First-principles data

AgBiS2 [#166] by PBE+D3(BJ) → formation energy -0.36 eV per atom [measured: AgBiS2 (phase not stated): formation enthalpy -118.6 kJ/mol (298 K, EMF)]
NaBiTe2 [#156] by PET-OMat-S (machine-learned potential) → formation energy -0.40 eV per atom
InGaAlP3 [Cm] by DFT (PBE) → formation energy -0.40 eV per atom
HfSnF8 [#3] by PBE+D3(BJ) → formation energy -2.98 eV per atom
Sr2AlTaO6 [P4/mmm] by DFT (PBE) → formation energy -3.03 eV per atom
CaCuO2 [P4/mmm] by MACE-MPA-0 (machine-learned potential) → formation energy -1.92 eV per atom
ordered PbHf0.5Zr0.5O3 [#225] by r2SCAN meta-GGA → formation energy -2.69 eV per atom
MgZnSi2O6 [Cm] by MACE-MPA-0 (machine-learned potential) → formation energy -2.38 eV per atom
SnMoS4 [#10] by rev-vdW-DF2 → formation energy -0.55 eV per atom
TiWPS [#187] by DFT (PBEsol) → formation energy -0.60 eV per atom
Al2SiO5 [#15] by r2SCAN meta-GGA → formation energy -3.18 eV per atom [measured: Al2SiO5 (sillimanite, Pnma): formation enthalpy -623.7 kcal/mol (298 K)]
Mn2Ir3Pt3B2 [#99] by DFT (PBEsol) (remark: doubtful: it includes the strain energy of another functional's geometry) → formation energy -0.01 eV per atom
PtPdNi2Si4 [Pm] by DFT-LDA → formation energy -0.63 eV per atom
TaNbCN [#156] by DFT-LDA (remark: doubtful: it includes the strain energy of another functional's geometry) → formation energy -1.08 eV per atom
TiWAs2 [#44] by DFT (PBEsol) → formation energy -0.52 eV per atom
Zn2CrGaO5 [#194] by PBE+U → formation energy -2.05 eV per atom
PbSi4C4Sn [Imm2] by DFT (PBE) → formation energy 0.26 eV per atom
TaMoS4 [#187] by DFT (PBE) (remark: doubtful: it includes the strain energy of another functional's geometry) → formation energy -0.95 eV per atom
TaSiC2 [#156] by DFT (PBE) (remark: doubtful: it includes the strain energy of another functional's geometry) → formation energy 0.01 eV per atom
HgZnTe2 [P-4m2] by PET-MAD-S 1.6 (machine-learned potential) → formation energy -0.40 eV per atom
TlSr2AsCl2 [#187] by revPBE → formation energy -1.52 eV per atom
elpasolite Cs2LiLaBr6 [Fm-3m] by RPBE → formation energy -2.06 eV per atom
Cd3SeTe2 [#8], Cm-type order, 44% pairs of dissimilar atoms by DFT (PBEsol) → formation energy -0.43 eV per atom
SnPbSSe, ultrathin sheet by DFT (PBEsol) → formation energy -0.41 eV per atom